Computed values

Task: estimate the PBEsol result for the point defect Ge_P in Li5PS (P4/mmm) (1 out of 8) (remark: doubtful).
Answer: total magnetic moment per cell 0.256 μ_B and highest spin magnetic moment among all atomic sites 0.057 μ_B

Q: What does PBEsol give for the InRhRuTi(110) surface (F-43m) (6.6 Å thick layer)?
A: The surface energy γ is 2.07 J/m².